NiAl ALD (thermal, substrate: Al-terminated NiAl(100), pulse 1: Ni(N,N'-dimethylacetamidinate)2, pulse 2: Al(CH3)2Cl, pulse 3: H2), doses: 10 Pa for 2 s then 100 Pa for 10 s then 100 Pa for 10 s, with 5 s purges, Me-amd: N,N'-dimethylacetamidinate / a mean-field microkinetic model on r2SCAN+rVV10//rev-vdW-DF2 (worse than guessing on published processes) (remark: this model missed its lab check; growth from the precursor alone may be false; the precursor already loosens a ligand as it lands; the model has no sink for the precursor's carbon, so any that stays limits growth; unlimited, CVD-like growth from an endless supply of gas, with solid C favoured) / net number of Al atoms deposited per unit area per cycle at 200 °C 0.42 atoms/nm² / net number of Ni atoms deposited per unit area per cycle at 200 °C 0.42 atoms/nm²
thermal ALD of Ni2Al3 on Al-terminated Ni2Al3(10-11) from Ni(tmeda)Cl2, then AlCl3, then H2, doses: 10 Pa for 2 s then 100 Pa for 10 s then 100 Pa for 10 s, with 5 s purges, tmeda: tetramethylethylenediamine / a mean-field microkinetic model on r2SCAN+rVV10//rev-vdW-DF2 (worse than guessing on published processes) (remark: this model missed its lab check; the precursor already loosens a ligand as it lands; the model has no sink for the precursor's carbon, so any that stays limits growth; the precursor may be bound too weakly, as this method favours another spin; no growth of Ni2Al3; that may be false, as this functional puts deposition too far uphill) / net number of Al atoms deposited per unit area per cycle at 100 °C 0.00 atoms/nm² / net number of Ni atoms deposited per unit area per cycle at 100 °C 0.00 atoms/nm² / net number of Al atoms deposited per unit area per cycle at 200 °C 0.00 atoms/nm² / net number of Ni atoms deposited per unit area per cycle at 200 °C 0.00 atoms/nm² / net number of Al atoms deposited per unit area per cycle at 400 °C 0.00 atoms/nm² / net number of Ni atoms deposited per unit area per cycle at 400 °C 0.0052 atoms/nm²
thermal ALD of CuAl2 on Al/Cu-terminated θ-CuAl2(101) from Cu(dmap)2, then AlH(CH3)2, doses: 10 Pa for 2 s then 100 Pa for 10 s, with 5 s purges, dmap: 1-dimethylamino-2-propoxide / a mean-field microkinetic model on RPBE//rev-vdW-DF2 (worse than guessing on published processes) (remark: this model missed its lab check; the precursor already loosens a ligand as it lands; the model has no sink for the precursor's carbon, so any that stays limits growth; saturation is unsure, as dense layers rebuild the surface; growth, off the film's composition, with solid Al2O3 favoured; the co-reactant alone keeps depositing its own metal) / net number of Al atoms deposited per unit area per cycle at 100 °C 1.2 atoms/nm² / net number of Cu atoms deposited per unit area per cycle at 100 °C 1.2 atoms/nm² / net number of Al atoms deposited per unit area per cycle at 200 °C 15 atoms/nm² / net number of Cu atoms deposited per unit area per cycle at 200 °C 1.4 atoms/nm²
thermal ALD of CuAl on Al/Cu-terminated η2-CuAl(001) (axes b < c < a) from Cu(acac)2, then AlI3, then H2, doses: 10 Pa for 2 s then 100 Pa for 10 s then 100 Pa for 10 s, with 5 s purges, acac: acetylacetonate / a mean-field microkinetic model on r2SCAN+rVV10//rev-vdW-DF2 (worse than guessing on published processes) (remark: this model missed its lab check; growth from the precursor alone may be false; the precursor already loosens a ligand as it lands; the model has no sink for the precursor's carbon, so any that stays limits growth; saturation is unsure, as dense layers rebuild the surface; no growth of CuAl, with solid Al2O3 favoured; that may be false, as this functional puts deposition too far uphill) / net number of Al atoms deposited per unit area per cycle at 400 °C 0.00 atoms/nm² / net number of Cu atoms deposited per unit area per cycle at 400 °C 0.00 atoms/nm²
thermal ALD of RuAl on Al-terminated RuAl(100) from Ru(dmbd)(CO)3, then Al(CH3CH(CH2)CH3)3, doses: 10 Pa for 2 s then 100 Pa for 10 s, with 5 s purges, dmbd: 2,3-dimethylbutadiene / a mean-field microkinetic model on r2SCAN+rVV10//rev-vdW-DF2 (worse than guessing on published processes) (remark: this model missed its lab check; growth from the precursor alone may be false; the model has no sink for the precursor's carbon, so any that stays limits growth; the cycles deposit an excess of the co-reactant's metal, with solid Al2O3 favoured; the co-reactant alone keeps depositing its own metal; not yet steady) / net number of Al atoms deposited per unit area per cycle at 300 °C 750 atoms/nm² / net number of Ru atoms deposited per unit area per cycle at 300 °C 0.00 atoms/nm²